Calculated properties

| formula | symmetry | theory | band gap Eg including spin-orbit coupling (r2SCAN) [eV] | observed |
|---|---|---|---|---|
| Y2Se3 (diyttrium triselenide) | P21/m, No. 11 | r²SCAN with spin–orbit coupling | 1.83 | - |
| Na2Hg(CO3)2 | R-3 | r²SCAN with spin–orbit coupling | 2.17 | - |
| BaGa4Te7 | Pmn21 | r²SCAN with spin–orbit coupling | 1.07 | - |
| NaGaBr3 | P21/m, No. 11 | r²SCAN with spin–orbit coupling | 3.59 | - |
| Rb2PdICl3 | Amm2, No. 38 | r²SCAN with spin–orbit coupling | 1.16 | - |
| α-silver antimony disulfide | C2/c, No. 15 | r²SCAN with spin–orbit coupling | 1.57 | band gap 1.7 eV (miargyrite) |
| AgSb5O13 | Cmcm, No. 63 | r²SCAN with spin–orbit coupling | 0.86 | - |
| BiCuS2 | Pnma | r²SCAN with spin–orbit coupling | 0.56 | band gap 1.65 eV (approximate value) |